{"formula": "trigonal InSiTe3", "sg": "P-31m", "xc": "vdW-DF-cx", "E_f [eV/atom]": -0.2}
{"formula": "Mg2HgTe3", "sg": "Imm2", "case": "(130) surface", "xc": "r2SCAN+rVV10", "E_surf [J/m2]": 0.5}
{"formula": "monoclinic GeP", "sg": "C2/m", "case": "interstitial Ge", "xc": "r2SCAN+rVV10, against HSE06's band edges", "donor depth below Ec [eV]": 0.89, "depth of the deepest CTL from the closest band edge [eV]": 0.22}
{"formula": "orthorhombic SnTi3O8", "sg": "Immm", "xc": "G0W0 from r2SCAN", "calculated minimum direct gap minus fundamental gap from G0W0, excluding exciton binding [eV]": 0.00}
{"formula": "MoAg8Ge7Si8P24", "sg": "Cm", "xc": "r2SCAN", "E_f [eV/atom]": -0.1}
{"formula": "Ti2Gd2O7 pyrochlore", "case": "(110) face", "xc": "r2SCAN", "ionization potential [eV]": 5.9}
{"formula": "Al3BC3", "sg": "P63/mmc", "experiment": "Al3BC3 (phase not stated): bulk modulus 123 GPa (ceramic)", "xc": "r2SCAN", "bulk modulus K [GPa]": 159}
{"formula": "σ-AlNb2", "case": "(110) face", "xc": "r2SCAN", "E_surf [J/m2]": 2.3}